Calculated properties

1. isolated Zn atom adsorbed at the B-type ledge of Cu(111) (triangular microfacet geometry): GGA-PBEsol relative energy of the lower-edge step site (terrace = 0) -0.619 eV
2. single Co adatom at a close-packed step of Pt(100): r2SCAN+rVV10 relative energy of the lower-edge step site (terrace = 0) -0.166 eV